TaMoS3Se (R3m, #160), bromine substituting for selenium, 1 in every 4 substituted by r²SCAN+SOC (remark: doubtful: it includes the strain energy of another functional's geometry) → ΔE_sub 0.67 eV
WMo4Ge10 (Fmmm, #69), arsenic substituting for germanium (next to 5 Ge, 2 Mo and 3 W), 1 in every 30 substituted by PBEsol → ΔE_sub 0.17 eV
In7NP6 (Cm, #8), antimony substituting for phosphorus (site 3 of 3), 1 in every 12 substituted by PET-OMat-S (machine-learned potential) → ΔE_sub 0.62 eV
PtSi2 (Pnnm), Ga substituting for Si, 1 in 16 by r²SCAN+SOC (remark: doubtful: it includes the strain energy of another functional's geometry) → ΔE_sub 0.17 eV
alpha-Ti3C2Si, sodium substituting for silicon, 1 in every 8 substituted by r²SCAN+D3(BJ) → ΔE_sub 2.94 eV
Sr2SnO4 (P42/ncm, #138), barium substituting for strontium, 1 in every 8 substituted by HSE06 → ΔE_sub 0.26 eV
Ba2TiNbO6 (Fm-3m), Cd substituting for Ti, 1 in 4 by r2SCAN → ΔE_sub 4.63 eV
chalcopyrite CuGaSe2 (I-42d, #122), arsenic substituting for gallium, 1 in every 8 substituted by PBEsol → ΔE_sub 2.13 eV
ZrGa2-type TiAl2, lithium substituting for aluminum (site 1 of 3), 1 in every 24 substituted by PBEsol → ΔE_sub 0.73 eV
LaNiBi (P63/mmc, #194), antimony substituting for bismuth, 1 in every 12 substituted by r²SCAN+rVV10 → ΔE_sub -0.80 eV
Fe13Ge3 (Pm-3m, #221), osmium substituting for iron (site 2 of 4), 1 in every 26 substituted by AM05 (remark: doubtful: it includes the strain energy of another functional's geometry) → ΔE_sub 0.64 eV
CdHgTe2 (P3m1, #156), aluminum substituting for cadmium (site 3 of 3), 1 in every 9 substituted by vdW-DF2 (remark: doubtful: it includes the strain energy of another functional's geometry) → ΔE_sub -0.06 eV
Al4As3Sb (Cm), S substituting for As (site 3 of 4), 1 in 12 by r2SCAN → ΔE_sub 0.49 eV
Y2Ir4RhB4 (Fmmm, #69), palladium substituting for iridium (site 1 of 2), 1 in every 12 substituted by SevenNet-0 (machine-learned potential) → ΔE_sub 0.14 eV
PtIn2 (Fm-3m, #225), copper substituting for indium, 1 in every 16 substituted by PBEsol (remark: doubtful) → ΔE_sub 1.16 eV
CdI2-type HfTe2, aluminum substituting for hafnium, 1 in every 9 substituted by r2SCAN (remark: doubtful: it includes the strain energy of another functional's geometry) → ΔE_sub 2.21 eV
ScHfRhZn (P4mm), Al substituting for Zn, 1 in 8 by r2SCAN → ΔE_sub -0.28 eV
HfGe5N8 (R-3m), O substituting for N (next to 4 Ge), 1 in 16 by optPBE-vdW (remark: doubtful: it includes the strain energy of another functional's geometry) → ΔE_sub -1.85 eV
LaPtAs (P63/mmc), Ag substituting for Pt, 1 in 8 by AM05 (remark: doubtful: it includes the strain energy of another functional's geometry) → ΔE_sub 1.39 eV
Sn3Ge3Si (Cm, #8), indium substituting for tin (site 5 of 6), 1 in every 18 substituted by PET-OMAD-S (machine-learned potential) → ΔE_sub 0.24 eV
MoP (P3m1, #156), rhenium substituting for molybdenum, 1 in every 18 substituted by PET-MAD-S 1.6 (machine-learned potential) → ΔE_sub 0.90 eV
PtPdTe2Se2 (P21/c), Cl substituting for Se, 1 in 8 by HSE06 (remark: doubtful: it includes the strain energy of another functional's geometry) → ΔE_sub -0.38 eV
YHOS (P21/m), Mg substituting for Y, 1 in 8 by GAM (remark: doubtful: it includes the strain energy of another functional's geometry) → ΔE_sub 4.05 eV
SrAu3Si2 (P-1, #2), aluminum substituting for silicon (6-fold site), 1 in every 8 substituted by BLYP (remark: doubtful: it includes the strain energy of another functional's geometry) → ΔE_sub -0.98 eV
CaSO4 (I41/a, #88), silver substituting for calcium, 1 in every 8 substituted by r2SCAN → ΔE_sub 8.63 eV
palmierite-type Sr3V2O8, niobium substituting for vanadium, 1 in every 4 substituted by PBEsol → ΔE_sub 0.17 eV
TaMnGe (P-62m, #189), tungsten substituting for tantalum, 1 in every 9 substituted by BLYP (remark: doubtful: it includes the strain energy of another functional's geometry) → ΔE_sub 0.77 eV
HfTiAl4 (F-43m), Zn substituting for Al, 1 in 32 by PBEsol → ΔE_sub -0.20 eV
Fe11Si (C2/m, #12), osmium substituting for iron (site 1 of 5), 1 in every 33 substituted by PBEsol → ΔE_sub 0.81 eV
InGeTe (R-3m), Pb substituting for In, 1 in 8 by rev-vdW-DF2 → ΔE_sub 0.90 eV
tetragonal PtS, silicon substituting for sulfur, 1 in every 16 substituted by SCAN+rVV10 (remark: doubtful: it includes the strain energy of another functional's geometry) → ΔE_sub 2.13 eV
β-Nb2C, strontium substituting for niobium, 1 in every 18 substituted by r²SCAN+SOC → ΔE_sub 4.80 eV